Computed values

Q: What does r2SCAN give for LaCoC [No. 131]?
A: The unsigned degree of spin polarisation at E_F is 0.0 %.

Task: estimate the r2SCAN result for CaFe2Si2 [No. 139] (remark: the magnetic order is undecided).
Answer: unsigned degree of spin polarisation at E_F 58 %